L12 Ir₃Ti (111) surface, 11.1 Å thick; optB88-vdW; N(E) within ~0.2 eV of E_F 1.031 states/eV per atom
Al₂CuAg₂ (11-20) surface [R3m, no. 160], 7.1 Å thick; HISS; N(E) within ~0.2 eV of E_F 0.279 states/eV per atom
NiPt₂Co [P4/mmm, no. 123]; MVS; N(E) within ~0.2 eV of E_F 1.012 states/eV per atom; average band velocity magnitude at E_F 3.708 10⁵ m/s; spin polarisation of the electronic states near the Fermi level -70.29 %; maximum atom-resolved spin moment 2.203 μ_B
Zn₃PdRh₂ (101) surface [P4/mmm, no. 123], 11.3 Å thick; SOGGA; N(E) within ~0.2 eV of E_F 0.572 states/eV per atom
AgAu₄ (110) surface [C2/m, no. 12], 3.4 Å thick; PBEsol (remark: doubtful); N(E) within ~0.2 eV of E_F 0.375 states/eV per atom
Al₂Ag₅ (10-11) surface [R-3m, no. 166], 10.0 Å thick; r²SCAN (remark: doubtful: the cells may differ in a second way, such as a distortion that only some of them made, so their differences needn't come from the stated change); N(E) within ~0.2 eV of E_F 0.314 states/eV per atom
Ru₃V₂Zr (110) surface [P4/mmm, no. 123], 8.4 Å thick; mBEEF; N(E) within ~0.2 eV of E_F 1.022 states/eV per atom
In₃RhCa₃Ge₂ (10-10) surface [P-62m, no. 189], 19.0 Å thick; r2SCAN+D3(BJ); N(E) within ~0.2 eV of E_F 0.621 states/eV per atom